DFT results

Crystal & System & Method & Remark & Result \\
\hline
gas-phase abstraction Ir(MeCp)(chd) + H → Ir(cyclo[C(CH2)CHCHCHCH])(chd) + H2 & chd: 1,3-cyclohexadiene & transition-state theory with Eckart tunneling on ωB97M-V//ωB97X-D3(BJ) & not checked against measurements & log10(k$_∞$/k$_{coll}$) at 100 °C -6.5; log10(k$_∞$/k$_{coll}$) at 200 °C -5.8; log10(k$_∞$/k$_{coll}$) at 300 °C -5.2; log10(k$_∞$/k$_{coll}$) at 400 °C -4.8 \\
gas-phase reaction HfCpCl3 + Si(NH2)3 → HfCpCl2 + SiCl(NH2)3 & second reactant: a molecular model of a K centre, which is a threefold Si with an unpaired electron; surface modeled: silicon nitride & transition-state theory with Eckart tunneling on ωB97M-V//ωB97X-D3(BJ) & not checked against measurements; another of the model's groups binds in the highest saddle, which may lie too low; a far lower saddle may exist; overstated, as the saddle lies below the reactants; strong spin-orbit coupling is left out & log10(k$_∞$/k$_{coll}$) at 100 °C -5.8; log10(k$_∞$/k$_{coll}$) at 200 °C -6.2; log10(k$_∞$/k$_{coll}$) at 300 °C -6.5; log10(k$_∞$/k$_{coll}$) at 400 °C -6.7 \\
Ru(0001), with a quarter layer of O in hcp hollows (2×2) & reaction MoOCl4 → MoOCl3* + Cl*, 1.01 nm² cell, gas at 10 Pa & transition-state theory on rev-vdW-DF2//r²SCAN+rVV10 & this method missed its lab check on sticking probabilities; an upper limit; no saddle was found & log10 of the reaction probability per surface collision at 250 °C 0.0 \\
clean TiN (100) facet & reaction [C2H5O]* + MoCl5 → Cl* + [C2H5O]MoCl4 at a full inhibitor layer of ethanol (bound by EtOH → C2H5O* + ½ H2; 6.7 per nm²), less one molecule per cell,, 1.78 nm² cell, gas at 10 Pa & transition-state theory on optB88-vdW//r²SCAN+rVV10 & not checked against measurements; no saddle was found; the products lie above the transition state; with estimated vibrations & log10 of the reaction probability per surface collision at 400 °C 0.0 \\
reaction of AlH(CH$_3$)$_2$ with SiHCl$_3$ to form AlH(SiCl$_3$)(CH$_3$) and CH$_4$ in the gas phase & - & transition-state theory with Eckart tunneling on ωB97M-V//ωB97X-D3(BJ) & not checked against measurements & log10(k$_∞$/k$_{coll}$) at 100 °C -22.4; log10(k$_∞$/k$_{coll}$) at 200 °C -18.9; log10(k$_∞$/k$_{coll}$) at 300 °C -16.5; log10(k$_∞$/k$_{coll}$) at 400 °C -14.8 \\
gas-phase formation of WHF$_5$ and SiHCl$_2$F from WF$_6$ and SiH$_2$Cl$_2$ via ligand exchange & - & transition-state theory with Eckart tunneling on ωB97M-V//ωB97X-D3(BJ) & not checked against measurements & log10(k$_∞$/k$_{coll}$) at 100 °C -19.9; log10(k$_∞$/k$_{coll}$) at 200 °C -16.8; log10(k$_∞$/k$_{coll}$) at 300 °C -14.8; log10(k$_∞$/k$_{coll}$) at 400 °C -13.4 \\
the gas-phase silylation CrO2Cl2 + Si2H6 → CrO2(SiH3)Cl + SiH3Cl & - & transition-state theory with Eckart tunneling on ωB97M-V//ωB97X-D3(BJ) & not checked against measurements & log10(k$_∞$/k$_{coll}$) at 100 °C -25.1; log10(k$_∞$/k$_{coll}$) at 200 °C -20.9; log10(k$_∞$/k$_{coll}$) at 300 °C -18.2; log10(k$_∞$/k$_{coll}$) at 400 °C -16.2 \\
amorphous TiO$_2$ surface with an OH density of 4.1 nm⁻² & reaction OH* + BuPO3H2 → O2P(OH)Bu* + H2O (BuPO3H2 = butylphosphonic acid), 1.46 nm² cell, gas at 10 Pa & transition-state theory on ωB97M-V//r²SCAN+rVV10 & r2SCAN+rVV10 missed its lab check on sticking probabilities; an upper limit; no saddle was found; one patch of a glass that a learned potential made; the path is probably at a poor site; with estimated vibrations & log10 of the reaction probability per surface collision at 250 °C 0.0 \\
oxidative addition step Rh(acac)(CO) (g) + H$_2$O (g) → RhH(acac)(OH)(CO) (g) & acac: acetylacetonate & transition-state theory with Eckart tunneling on ωB97M-V//ωB97X-D3(BJ) & this method missed its lab check on rates; may be far slower at low pressure & log10(k$_∞$/k$_{coll}$) at 100 °C -7.1; log10(k$_∞$/k$_{coll}$) at 200 °C -6.6; log10(k$_∞$/k$_{coll}$) at 300 °C -6.2; log10(k$_∞$/k$_{coll}$) at 400 °C -5.9 \\
gas-phase formation of RhH(CO)$_2$ and AlH$_2$Cl from RhCl(CO)$_2$ and AlH$_3$ via ligand exchange & - & transition-state theory with Eckart tunneling on ωB97M-V//ωB97X-D3(BJ) & not checked against measurements; in ωB97M-V at 300 °C it's limited by collisions, so only an upper bound; overstated, as the saddle lies below the reactants; the pair may be trapped as a complex & log10(k$_∞$/k$_{coll}$) at 100 °C 0.0; log10(k$_∞$/k$_{coll}$) at 200 °C 0.0; log10(k$_∞$/k$_{coll}$) at 300 °C 0.0; log10(k$_∞$/k$_{coll}$) at 400 °C 0.0 \\
the gas-phase oxidative addition Ru(C2H5)Cp(CO) + SiH2Cl2 → RuH(SiHCl2)(C2H5)Cp(CO) & - & transition-state theory with Eckart tunneling on ωB97M-V//ωB97X-D3(BJ) & this method missed its lab check on rates; may be far slower at low pressure & log10(k$_∞$/k$_{coll}$) at 100 °C -11.1; log10(k$_∞$/k$_{coll}$) at 200 °C -10.0; log10(k$_∞$/k$_{coll}$) at 300 °C -9.2; log10(k$_∞$/k$_{coll}$) at 400 °C -8.7 \\
gas-phase formation of SiHCl$_2$CH$_2$CH$_3$ and ZnH(C$_2$H$_5$) from SiH$_2$Cl$_2$ and Zn(C$_2$H$_5$)$_2$ via ligand exchange & - & transition-state theory with Eckart tunneling on ωB97M-V//ωB97X-D3(BJ) & not checked against measurements & log10(k$_∞$/k$_{coll}$) at 100 °C -20.6; log10(k$_∞$/k$_{coll}$) at 200 °C -17.5; log10(k$_∞$/k$_{coll}$) at 300 °C -15.6; log10(k$_∞$/k$_{coll}$) at 400 °C -14.1 \\
amorphous SiO$_2$ surface with an OH density of 4.1 nm⁻² & reaction O-H* + Zr(NMe2)4 → O-Zr(NMe2)3* + HNMe2 (with further changes of bonds; Zr(NMe2)4 = tetrakis(dimethylamido)zirconium), 1.45 nm² cell, gas at 10 Pa & transition-state theory on r²SCAN+rVV10 & this method missed its lab check on sticking probabilities; an upper limit; no saddle was found; one patch of a glass that a learned potential made; the slab has a lower form & log10 of the reaction probability per surface collision at 250 °C 0.0 \\
gas-phase formation of SiCl(OCH$_3$)$_3$ and SiH$_2$ClOCH$_3$ from Si(OCH$_3$)$_4$ and SiH$_2$Cl$_2$ via ligand exchange & - & transition-state theory with Eckart tunneling on ωB97M-V//ωB97X-D3(BJ) & not checked against measurements; part of the path wasn't followed, so the barrier may be higher & log10(k$_∞$/k$_{coll}$) at 100 °C -18.7; log10(k$_∞$/k$_{coll}$) at 200 °C -16.1; log10(k$_∞$/k$_{coll}$) at 300 °C -14.4; log10(k$_∞$/k$_{coll}$) at 400 °C -13.1 \\
the gas-phase oxidative addition RhCp(CO) + CH4 → RhH(CH3)Cp(CO) & - & transition-state theory with Eckart tunneling on ωB97M-V//ωB97X-D3(BJ) & this method missed its lab check on rates; overstated, as the saddle lies below the reactants; may be far slower at low pressure & log10(k$_∞$/k$_{coll}$) at 100 °C -1.0; log10(k$_∞$/k$_{coll}$) at 200 °C -1.6; log10(k$_∞$/k$_{coll}$) at 300 °C -2.0; log10(k$_∞$/k$_{coll}$) at 400 °C -2.2 \\
the gas-phase reaction WF6 + cyclo[NHSiH2NHSiH2] → W(cyclo[NSiH2NHSiH2])F5 + HF & second reactant: a molecular model of a silazane ring of two Si; surface modeled: silicon nitride & transition-state theory with Eckart tunneling on ωB97M-V//ωB97X-D3(BJ) & not checked against measurements; a structure keeps a stray imaginary mode & log10(k$_∞$/k$_{coll}$) at 100 °C -16.9; log10(k$_∞$/k$_{coll}$) at 200 °C -14.5; log10(k$_∞$/k$_{coll}$) at 300 °C -12.9; log10(k$_∞$/k$_{coll}$) at 400 °C -11.7 \\
amorphous MoO$_3$ with 4.1 OH/nm² (model of the native oxide on Mo) & reaction OH* + aniline → NHPh* + H2O, 1.46 nm² cell, gas at 10 Pa & transition-state theory on r²SCAN+rVV10 & this method missed its lab check on sticking probabilities; an upper limit; one patch of a glass that a learned potential made; with estimated vibrations & log10 of the reaction probability per surface collision at 250 °C -8.4 \\
the gas-phase oxidative addition MoCl4 + N2H4 → Mo(NH2)2Cl4 & - & transition-state theory with Eckart tunneling on ωB97M-V//ωB97X-D3(BJ) & this method missed its lab check on rates; needs a change of spin, so may be far slower; may be far slower at low pressure & log_10(reactive collisions/total collisions) at 100 °C for the triplet path in the high-P limit -14.7; log_10(reactive collisions/total collisions) at 200 °C for the triplet path in the high-P limit -12.7; log_10(reactive collisions/total collisions) at 300 °C for the triplet path in the high-P limit -11.4; log_10(reactive collisions/total collisions) at 400 °C for the triplet path in the high-P limit -10.3 \\
gas-phase reaction HfCpCl3 + SiF(OSiH3)3 → HfCpCl2F + SiCl(OSiH3)3 & second reactant: a molecular model of a fluoride; surface modeled: silica & transition-state theory with Eckart tunneling on ωB97M-V//ωB97X-D3(BJ) & not checked against measurements; another of the model's groups binds in the highest saddle, which may lie too low & log10(k$_∞$/k$_{coll}$) at 100 °C -15.8; log10(k$_∞$/k$_{coll}$) at 200 °C -14.3; log10(k$_∞$/k$_{coll}$) at 300 °C -13.3; log10(k$_∞$/k$_{coll}$) at 400 °C -12.5 \\
amorphous Si$_3$N$_4$, surface groups: 4.3 NH$_2$/nm² + 4.3 NH/nm² & reaction [C5H7O2]* + Ru(chd)(CO)3 → [C5H7O2]Ru(chd)(CO)2* + CO (Ru(chd)(CO)3 = tricarbonyl(1,3-cyclohexadiene)ruthenium) at a full inhibitor layer of acetylacetone (enol) (bound by Hacac + NH2* → C5H7O2* + NH3; 3.4 per nm²), 1.16 nm² cell, gas at 10 Pa & transition-state theory on HSE06-D3(BJ)//r²SCAN+rVV10 & not checked against measurements; its edge-sharing tetrahedra may be unusually reactive; no saddle was found; one patch of a glass that a learned potential made; the products lie above the transition state; the slab has a lower form; with estimated vibrations & log10 of the reaction probability per surface collision at 250 °C -11.6 \\
MoO$_2$Cl$_2$ + HCHO → Mo(HCOO)(OH)Cl$_2$ (addition, gas phase) & - & transition-state theory with Eckart tunneling on ωB97M-V//ωB97X-D3(BJ) & not checked against measurements; needs a change of spin, so may be far slower; may be far slower at low pressure & log10 of the fraction of collisions leading to reaction at 100 °C (singlet path, high-pressure limit) -33.8; log10 of the fraction of collisions leading to reaction at 200 °C (singlet path, high-pressure limit) -28.4; log10 of the fraction of collisions leading to reaction at 300 °C (singlet path, high-pressure limit) -24.7; log10 of the fraction of collisions leading to reaction at 400 °C (singlet path, high-pressure limit) -21.9 \\
bare Mo(110) slab & reaction [C5H14NSi]* + GaCl3 → Cl* + [C5H14NSi]GaCl2* at a full inhibitor layer of (dimethylamino)trimethylsilane (bound by SiMe3(NMe2) → SiC5H14N* + ½ H2; 2.0 per nm²), 1.54 nm² cell, gas at 10 Pa & transition-state theory on r²SCAN+rVV10 & not checked against measurements; an upper limit; with estimated vibrations & log10 of the reaction probability per surface collision at 250 °C 0.0 \\
gas-phase reaction Si(CH3)3(OCH3) + Si(NH2)(OSiH3)3 → Si(CH3)3(NH2) + Si(OCH3)(OSiH3)3 & second reactant: a molecular model of an amino group on oxide; surface modeled: silicon oxynitride & transition-state theory with Eckart tunneling on ωB97M-V//ωB97X-D3(BJ) & not checked against measurements & log10(k$_∞$/k$_{coll}$) at 100 °C -20.9; log10(k$_∞$/k$_{coll}$) at 200 °C -18.5; log10(k$_∞$/k$_{coll}$) at 300 °C -16.9; log10(k$_∞$/k$_{coll}$) at 400 °C -15.7 \\
gas-phase abstraction from ScCl$_3$ by SiH$_3$ to form ScCl$_2$ and SiH$_3$Cl & - & transition-state theory with Eckart tunneling on ωB97M-V//ωB97X-D3(BJ) & not checked against measurements; in ωB97M-V at 300 °C it's limited by the products' separation, so only an upper bound; overstated, as the saddle lies below the reactants & log10(k$_∞$/k$_{coll}$) at 100 °C -4.0; log10(k$_∞$/k$_{coll}$) at 200 °C -3.3; log10(k$_∞$/k$_{coll}$) at 300 °C -2.9; log10(k$_∞$/k$_{coll}$) at 400 °C -2.8 \\